Relaxed structures from a DFT study of pyridine adsorbed on graphite(0001)

They can include metastable forms and reference structures, such as a clean host or a free molecule. Learned potentials proposed many of the starting structures, and made any amorphous part.

A slab (C155H5N), relaxed in r2SCAN+rVV10 with the first 100 atoms held:
161
Lattice="12.2736 0 0 -6.1368 10.6293 0 0 0 28" pbc="T T F"
C 0 0 5
C 2.455 0 5
C 4.909 0 5
C 7.364 0 5
C 9.819 0 5
C 0 1.417 5
C 2.455 1.417 5
C 4.909 1.417 5
C 7.364 1.417 5
C 9.819 1.417 5
C -1.227 2.126 5
C 1.227 2.126 5
C 3.682 2.126 5
C 6.137 2.126 5
C 8.591 2.126 5
C -1.227 3.543 5
C 1.227 3.543 5
C 3.682 3.543 5
C 6.137 3.543 5
C 8.591 3.543 5
C -2.455 4.252 5
C 0 4.252 5
C 2.455 4.252 5
C 4.909 4.252 5
C 7.364 4.252 5
C -2.455 5.669 5
C 0 5.669 5
C 2.455 5.669 5
C 4.909 5.669 5
C 7.364 5.669 5
C -3.682 6.378 5
C -1.227 6.378 5
C 1.227 6.378 5
C 3.682 6.378 5
C 6.137 6.378 5
C -3.682 7.795 5
C -1.227 7.795 5
C 1.227 7.795 5
C 3.682 7.795 5
C 6.137 7.795 5
C -4.909 8.503 5
C -2.455 8.503 5
C 0 8.503 5
C 2.455 8.503 5
C 4.909 8.503 5
C -4.909 9.921 5
C -2.455 9.921 5
C 0 9.921 5
C 2.455 9.921 5
C 4.909 9.921 5
C 0 0 8.342
C 2.455 0 8.342
C 4.909 0 8.342
C 7.364 0 8.342
C 9.819 0 8.342
C 1.227 0.709 8.342
C 3.682 0.709 8.342
C 6.137 0.709 8.342
C 8.591 0.709 8.342
C 11.046 0.709 8.342
C -1.227 2.126 8.342
C 1.227 2.126 8.342
C 3.682 2.126 8.342
C 6.137 2.126 8.342
C 8.591 2.126 8.342
C 0 2.834 8.342
C 2.455 2.834 8.342
C 4.909 2.834 8.342
C 7.364 2.834 8.342
C 9.819 2.834 8.342
C -2.455 4.252 8.342
C 0 4.252 8.342
C 2.455 4.252 8.342
C 4.909 4.252 8.342
C 7.364 4.252 8.342
C -1.227 4.96 8.342
C 1.227 4.96 8.342
C 3.682 4.96 8.342
C 6.137 4.96 8.342
C 8.591 4.96 8.342
C -3.682 6.378 8.342
C -1.227 6.378 8.342
C 1.227 6.378 8.342
C 3.682 6.378 8.342
C 6.137 6.378 8.342
C -2.455 7.086 8.342
C 0 7.086 8.342
C 2.455 7.086 8.342
C 4.909 7.086 8.342
C 7.364 7.086 8.342
C -4.909 8.503 8.342
C -2.455 8.503 8.342
C 0 8.503 8.342
C 2.455 8.503 8.342
C 4.909 8.503 8.342
C -3.682 9.212 8.342
C -1.227 9.212 8.342
C 1.227 9.212 8.342
C 3.682 9.212 8.342
C 6.137 9.212 8.342
C 0.076 1.387 11.687
C 2.53 1.387 11.688
C 4.985 1.387 11.709
C 7.44 1.387 11.715
C 9.895 1.387 11.708
C -1.151 2.095 11.703
C 1.303 2.095 11.692
C 3.757 2.096 11.704
C 6.213 2.096 11.715
C 8.667 2.096 11.715
C -1.151 3.513 11.71
C 1.303 3.513 11.706
C 3.758 3.513 11.711
C 6.213 3.513 11.715
C 8.667 3.513 11.715
C -2.379 4.222 11.714
C 0.076 4.222 11.71
C 2.53 4.222 11.711
C 4.985 4.222 11.714
C 7.44 4.222 11.715
C -2.379 5.639 11.711
C 0.076 5.639 11.713
C 2.531 5.639 11.714
C 4.985 5.64 11.712
C 7.44 5.639 11.709
C -3.607 6.348 11.704
C -1.152 6.348 11.711
C 1.303 6.348 11.714
C 3.758 6.348 11.712
C 6.212 6.349 11.705
C -3.607 7.765 11.69
C -1.152 7.765 11.707
C 1.304 7.765 11.714
C 3.759 7.765 11.708
C 6.212 7.766 11.691
C -4.834 8.474 11.678
C -2.38 8.474 11.694
C 0.076 8.473 11.711
C 2.531 8.473 11.712
C 4.986 8.474 11.695
C -4.834 9.891 11.672
C -2.38 9.891 11.69
C 0.076 9.891 11.712
C 2.531 9.89 11.712
C 4.986 9.89 11.689
C -6.061 10.599 11.677
C -3.607 10.599 11.677
C -1.152 10.599 11.704
C 1.304 10.599 11.714
C 3.759 10.599 11.704
H 11.448 0.44 14.907
H 7.384 7.521 14.915
C -4.848 8.607 14.946
N 6.251 9.238 14.913
C -5.996 10.572 14.941
C 2.525 0.018 15.031
C 1.311 0.691 15.001
H 1.268 1.774 15.013
H -2.7 8.69 15.021
C -3.622 9.26 15.005
H 3.46 0.565 15.065

A slab (C155H5N), relaxed in r2SCAN+rVV10 with the first 100 atoms held:
161
Lattice="12.2736 0 0 -6.1368 10.6293 0 0 0 28" pbc="T T F"
C 0 0 5
C 2.455 0 5
C 4.909 0 5
C 7.364 0 5
C 9.819 0 5
C 0 1.417 5
C 2.455 1.417 5
C 4.909 1.417 5
C 7.364 1.417 5
C 9.819 1.417 5
C -1.227 2.126 5
C 1.227 2.126 5
C 3.682 2.126 5
C 6.137 2.126 5
C 8.591 2.126 5
C -1.227 3.543 5
C 1.227 3.543 5
C 3.682 3.543 5
C 6.137 3.543 5
C 8.591 3.543 5
C -2.455 4.252 5
C 0 4.252 5
C 2.455 4.252 5
C 4.909 4.252 5
C 7.364 4.252 5
C -2.455 5.669 5
C 0 5.669 5
C 2.455 5.669 5
C 4.909 5.669 5
C 7.364 5.669 5
C -3.682 6.378 5
C -1.227 6.378 5
C 1.227 6.378 5
C 3.682 6.378 5
C 6.137 6.378 5
C -3.682 7.795 5
C -1.227 7.795 5
C 1.227 7.795 5
C 3.682 7.795 5
C 6.137 7.795 5
C -4.909 8.503 5
C -2.455 8.503 5
C 0 8.503 5
C 2.455 8.503 5
C 4.909 8.503 5
C -4.909 9.921 5
C -2.455 9.921 5
C 0 9.921 5
C 2.455 9.921 5
C 4.909 9.921 5
C 0 0 8.342
C 2.455 0 8.342
C 4.909 0 8.342
C 7.364 0 8.342
C 9.819 0 8.342
C 1.227 0.709 8.342
C 3.682 0.709 8.342
C 6.137 0.709 8.342
C 8.591 0.709 8.342
C 11.046 0.709 8.342
C -1.227 2.126 8.342
C 1.227 2.126 8.342
C 3.682 2.126 8.342
C 6.137 2.126 8.342
C 8.591 2.126 8.342
C 0 2.834 8.342
C 2.455 2.834 8.342
C 4.909 2.834 8.342
C 7.364 2.834 8.342
C 9.819 2.834 8.342
C -2.455 4.252 8.342
C 0 4.252 8.342
C 2.455 4.252 8.342
C 4.909 4.252 8.342
C 7.364 4.252 8.342
C -1.227 4.96 8.342
C 1.227 4.96 8.342
C 3.682 4.96 8.342
C 6.137 4.96 8.342
C 8.591 4.96 8.342
C -3.682 6.378 8.342
C -1.227 6.378 8.342
C 1.227 6.378 8.342
C 3.682 6.378 8.342
C 6.137 6.378 8.342
C -2.455 7.086 8.342
C 0 7.086 8.342
C 2.455 7.086 8.342
C 4.909 7.086 8.342
C 7.364 7.086 8.342
C -4.909 8.503 8.342
C -2.455 8.503 8.342
C 0 8.503 8.342
C 2.455 8.503 8.342
C 4.909 8.503 8.342
C -3.682 9.212 8.342
C -1.227 9.212 8.342
C 1.227 9.212 8.342
C 3.682 9.212 8.342
C 6.137 9.212 8.342
C 0.011 1.41 11.69
C 2.465 1.41 11.692
C 4.919 1.41 11.713
C 7.374 1.41 11.718
C 9.829 1.41 11.711
C -1.216 2.119 11.706
C 1.238 2.118 11.696
C 3.692 2.118 11.708
C 6.147 2.119 11.718
C 8.602 2.119 11.717
C -1.217 3.536 11.713
C 1.238 3.536 11.709
C 3.692 3.535 11.714
C 6.147 3.536 11.718
C 8.602 3.536 11.717
C -2.444 4.245 11.716
C 0.011 4.245 11.713
C 2.465 4.245 11.714
C 4.92 4.245 11.717
C 7.375 4.245 11.717
C -2.444 5.662 11.713
C 0.01 5.662 11.716
C 2.465 5.662 11.717
C 4.92 5.662 11.714
C 7.375 5.662 11.711
C -3.672 6.371 11.705
C -1.217 6.371 11.713
C 1.238 6.371 11.716
C 3.693 6.371 11.714
C 6.147 6.371 11.707
C -3.672 7.789 11.69
C -1.217 7.788 11.709
C 1.238 7.788 11.717
C 3.693 7.788 11.711
C 6.148 7.789 11.691
C -4.899 8.497 11.678
C -2.445 8.498 11.696
C 0.01 8.497 11.714
C 2.465 8.497 11.715
C 4.921 8.497 11.697
C -4.898 9.914 11.673
C -2.445 9.914 11.692
C 0.01 9.914 11.714
C 2.465 9.914 11.714
C 4.921 9.914 11.692
C -6.126 10.622 11.678
C -3.672 10.622 11.68
C -1.218 10.623 11.708
C 1.237 10.623 11.717
C 3.693 10.622 11.707
H 1.415 1.724 14.945
H -2.73 8.759 14.949
N -3.628 10.61 14.948
C 0.107 0.015 15.007
C 1.348 0.64 14.968
H 11.472 0.605 15.011
H 7.418 7.473 15.015
C -4.874 8.557 15.01
C -3.685 9.277 14.97
C 6.201 9.257 15.029
H 5.253 8.732 15.051

A slab (C155H5N), relaxed in r2SCAN+rVV10 with the first 100 atoms held:
161
Lattice="12.2736 0 0 -6.1368 10.6293 0 0 0 28" pbc="T T F"
C 0 0 5
C 2.455 0 5
C 4.909 0 5
C 7.364 0 5
C 9.819 0 5
C 0 1.417 5
C 2.455 1.417 5
C 4.909 1.417 5
C 7.364 1.417 5
C 9.819 1.417 5
C -1.227 2.126 5
C 1.227 2.126 5
C 3.682 2.126 5
C 6.137 2.126 5
C 8.591 2.126 5
C -1.227 3.543 5
C 1.227 3.543 5
C 3.682 3.543 5
C 6.137 3.543 5
C 8.591 3.543 5
C -2.455 4.252 5
C 0 4.252 5
C 2.455 4.252 5
C 4.909 4.252 5
C 7.364 4.252 5
C -2.455 5.669 5
C 0 5.669 5
C 2.455 5.669 5
C 4.909 5.669 5
C 7.364 5.669 5
C -3.682 6.378 5
C -1.227 6.378 5
C 1.227 6.378 5
C 3.682 6.378 5
C 6.137 6.378 5
C -3.682 7.795 5
C -1.227 7.795 5
C 1.227 7.795 5
C 3.682 7.795 5
C 6.137 7.795 5
C -4.909 8.503 5
C -2.455 8.503 5
C 0 8.503 5
C 2.455 8.503 5
C 4.909 8.503 5
C -4.909 9.921 5
C -2.455 9.921 5
C 0 9.921 5
C 2.455 9.921 5
C 4.909 9.921 5
C 0 0 8.342
C 2.455 0 8.342
C 4.909 0 8.342
C 7.364 0 8.342
C 9.819 0 8.342
C 1.227 0.709 8.342
C 3.682 0.709 8.342
C 6.137 0.709 8.342
C 8.591 0.709 8.342
C 11.046 0.709 8.342
C -1.227 2.126 8.342
C 1.227 2.126 8.342
C 3.682 2.126 8.342
C 6.137 2.126 8.342
C 8.591 2.126 8.342
C 0 2.834 8.342
C 2.455 2.834 8.342
C 4.909 2.834 8.342
C 7.364 2.834 8.342
C 9.819 2.834 8.342
C -2.455 4.252 8.342
C 0 4.252 8.342
C 2.455 4.252 8.342
C 4.909 4.252 8.342
C 7.364 4.252 8.342
C -1.227 4.96 8.342
C 1.227 4.96 8.342
C 3.682 4.96 8.342
C 6.137 4.96 8.342
C 8.591 4.96 8.342
C -3.682 6.378 8.342
C -1.227 6.378 8.342
C 1.227 6.378 8.342
C 3.682 6.378 8.342
C 6.137 6.378 8.342
C -2.455 7.086 8.342
C 0 7.086 8.342
C 2.455 7.086 8.342
C 4.909 7.086 8.342
C 7.364 7.086 8.342
C -4.909 8.503 8.342
C -2.455 8.503 8.342
C 0 8.503 8.342
C 2.455 8.503 8.342
C 4.909 8.503 8.342
C -3.682 9.212 8.342
C -1.227 9.212 8.342
C 1.227 9.212 8.342
C 3.682 9.212 8.342
C 6.137 9.212 8.342
C 0.021 1.35 11.716
C 2.476 1.35 11.715
C 4.931 1.35 11.698
C 7.385 1.349 11.68
C 9.839 1.349 11.698
C 1.248 2.058 11.718
C 3.703 2.058 11.711
C 6.159 2.058 11.693
C 8.612 2.058 11.692
C 11.067 2.058 11.711
C -1.206 3.476 11.715
C 1.248 3.476 11.718
C 3.703 3.476 11.716
C 6.158 3.475 11.709
C 8.613 3.475 11.708
C 0.021 4.184 11.717
C 2.476 4.185 11.718
C 4.931 4.184 11.716
C 7.385 4.184 11.713
C 9.84 4.184 11.714
C -2.434 5.602 11.717
C 0.021 5.602 11.714
C 2.476 5.602 11.715
C 4.93 5.602 11.719
C 7.385 5.602 11.719
C -1.206 6.31 11.714
C 1.249 6.311 11.71
C 3.703 6.311 11.716
C 6.158 6.311 11.72
C 8.613 6.31 11.719
C -3.661 7.728 11.718
C -1.206 7.728 11.706
C 1.249 7.729 11.697
C 3.703 7.728 11.71
C 6.157 7.728 11.72
C -2.434 8.436 11.711
C 0.021 8.437 11.691
C 2.476 8.437 11.694
C 4.93 8.437 11.714
C 7.385 8.436 11.719
C -4.889 9.853 11.718
C -2.433 9.854 11.707
C 0.022 9.854 11.679
C 2.476 9.854 11.682
C 4.93 9.853 11.71
C -3.661 10.562 11.715
C -1.206 10.562 11.692
C 1.249 10.562 11.674
C 3.703 10.562 11.694
C 6.157 10.562 11.716
H 1.431 8.154 14.943
C 6.267 0.643 15.03
C 8.654 0.583 14.982
H 9.617 1.087 14.966
H 5.327 1.183 15.05
C 7.477 1.323 15.018
H 7.514 2.406 15.028
C 1.381 9.239 14.969
H -0.768 9.309 15.004
C 0.151 9.884 15.005
N 2.552 9.879 14.956

A slab (C155H5N), relaxed in r2SCAN+rVV10 with the first 100 atoms held:
161
Lattice="12.2736 0 0 -6.1368 10.6293 0 0 0 28" pbc="T T F"
C 0 0 5
C 2.455 0 5
C 4.909 0 5
C 7.364 0 5
C 9.819 0 5
C 0 1.417 5
C 2.455 1.417 5
C 4.909 1.417 5
C 7.364 1.417 5
C 9.819 1.417 5
C -1.227 2.126 5
C 1.227 2.126 5
C 3.682 2.126 5
C 6.137 2.126 5
C 8.591 2.126 5
C -1.227 3.543 5
C 1.227 3.543 5
C 3.682 3.543 5
C 6.137 3.543 5
C 8.591 3.543 5
C -2.455 4.252 5
C 0 4.252 5
C 2.455 4.252 5
C 4.909 4.252 5
C 7.364 4.252 5
C -2.455 5.669 5
C 0 5.669 5
C 2.455 5.669 5
C 4.909 5.669 5
C 7.364 5.669 5
C -3.682 6.378 5
C -1.227 6.378 5
C 1.227 6.378 5
C 3.682 6.378 5
C 6.137 6.378 5
C -3.682 7.795 5
C -1.227 7.795 5
C 1.227 7.795 5
C 3.682 7.795 5
C 6.137 7.795 5
C -4.909 8.503 5
C -2.455 8.503 5
C 0 8.503 5
C 2.455 8.503 5
C 4.909 8.503 5
C -4.909 9.921 5
C -2.455 9.921 5
C 0 9.921 5
C 2.455 9.921 5
C 4.909 9.921 5
C 0 0 8.342
C 2.455 0 8.342
C 4.909 0 8.342
C 7.364 0 8.342
C 9.819 0 8.342
C 1.227 0.709 8.342
C 3.682 0.709 8.342
C 6.137 0.709 8.342
C 8.591 0.709 8.342
C 11.046 0.709 8.342
C -1.227 2.126 8.342
C 1.227 2.126 8.342
C 3.682 2.126 8.342
C 6.137 2.126 8.342
C 8.591 2.126 8.342
C 0 2.834 8.342
C 2.455 2.834 8.342
C 4.909 2.834 8.342
C 7.364 2.834 8.342
C 9.819 2.834 8.342
C -2.455 4.252 8.342
C 0 4.252 8.342
C 2.455 4.252 8.342
C 4.909 4.252 8.342
C 7.364 4.252 8.342
C -1.227 4.96 8.342
C 1.227 4.96 8.342
C 3.682 4.96 8.342
C 6.137 4.96 8.342
C 8.591 4.96 8.342
C -3.682 6.378 8.342
C -1.227 6.378 8.342
C 1.227 6.378 8.342
C 3.682 6.378 8.342
C 6.137 6.378 8.342
C -2.455 7.086 8.342
C 0 7.086 8.342
C 2.455 7.086 8.342
C 4.909 7.086 8.342
C 7.364 7.086 8.342
C -4.909 8.503 8.342
C -2.455 8.503 8.342
C 0 8.503 8.342
C 2.455 8.503 8.342
C 4.909 8.503 8.342
C -3.682 9.212 8.342
C -1.227 9.212 8.342
C 1.227 9.212 8.342
C 3.682 9.212 8.342
C 6.137 9.212 8.342
C -0.009 0.076 11.708
C 2.446 0.076 11.714
C 4.901 0.075 11.708
C 7.355 0.075 11.691
C 9.809 0.076 11.69
C -0.009 1.493 11.712
C 2.446 1.493 11.715
C 4.9 1.493 11.712
C 7.355 1.492 11.705
C 9.81 1.493 11.705
C -1.237 2.202 11.711
C 1.218 2.202 11.714
C 3.673 2.202 11.714
C 6.128 2.201 11.712
C 8.582 2.202 11.709
C -1.236 3.619 11.713
C 1.218 3.619 11.711
C 3.673 3.619 11.712
C 6.128 3.619 11.715
C 8.582 3.619 11.715
C -2.464 4.328 11.714
C -0.009 4.328 11.71
C 2.446 4.328 11.707
C 4.9 4.328 11.712
C 7.355 4.328 11.715
C -2.464 5.745 11.714
C -0.009 5.745 11.703
C 2.445 5.746 11.694
C 4.9 5.745 11.705
C 7.355 5.745 11.715
C -3.691 6.454 11.715
C -1.236 6.454 11.707
C 1.218 6.455 11.688
C 3.673 6.454 11.689
C 6.128 6.454 11.709
C -3.691 7.871 11.714
C -1.236 7.871 11.704
C 1.218 7.872 11.678
C 3.672 7.871 11.679
C 6.127 7.871 11.705
C -4.918 8.579 11.712
C -2.463 8.58 11.712
C -0.009 8.58 11.69
C 2.445 8.579 11.674
C 4.899 8.579 11.691
C -4.918 9.997 11.712
C -2.463 9.997 11.712
C -0.009 9.996 11.696
C 2.445 9.996 11.68
C 4.9 9.996 11.696
H 7.954 0.267 14.942
H 0.71 6.939 14.918
N 1.156 8.948 14.931
H 3.072 6.178 15.016
C 2.84 7.236 15.007
C 1.519 7.663 14.952
C 3.845 8.194 15.039
C 3.484 9.534 15.019
C 2.132 9.856 14.965
H 4.231 10.318 15.036
H 4.888 7.902 15.072
